Calculated properties

With r2SCAN, we obtain for the (011) face of Zn4Y3Si4 [Immm, orthorhombic] a work function of 4.12 eV.
With Boltzmann equation in the hybrid HSE06, we obtain for SnSc2Te4 [C2/m, monoclinic] (temperature: 300) a mean width of the phonons, as a share of their frequency, at 300 K by the Boltzmann equation in HSE06 of 3.86 % and a share of the lattice thermal conductivity that is tunnelling between modes at 300 K by the Boltzmann equation in HSE06 of 12.21 %.
Calculations on AlGa2Te3 [C2/m, monoclinic] with evGW0 from r²SCAN yield a least direct gap by evGW0 of 2.54 eV.
Calculations on Ca3Ga2Sn2GeO12 [I41/acd] with HSE06 yield a net moment of 0.00 μB/atom.
Calculations on InLi5S4 [P21/m, monoclinic] with r²SCAN+rVV10 yield a net moment of 0.00 μB/atom.
With Boltzmann equation in r²SCAN, we obtain for Ga2Sr3O6 [I4/mmm, tetragonal] (temperature: 300, grain: 20) a mean lattice thermal conductivity at 300 K by the Boltzmann equation in r2SCAN of 5.65 W/(m K), a lattice thermal conductivity in its worst direction at 300 K by the Boltzmann equation in r2SCAN of 4.53 W/(m K), a ratio of the best direction's lattice thermal conductivity to the worst's at 300 K by the Boltzmann equation in r2SCAN of 1.37, a mean width of the phonons, as a share of their frequency, at 300 K by the Boltzmann equation in r2SCAN of 2.96 %, a share of the lattice thermal conductivity that is tunnelling between modes at 300 K by the Boltzmann equation in r2SCAN of 9.63 % and a mean lattice thermal conductivity in grains of 20 nm at 300 K by the Boltzmann equation in r2SCAN of 3.21 W/(m K).
With r2SCAN, we obtain for V3AsN [Cmcm] a shear modulus of 81 GPa and a Young's modulus of 207 GPa.
Calculations on Tb2SeS2 [Immm, orthorhombic] with r2SCAN yield a bulk modulus of 56 GPa.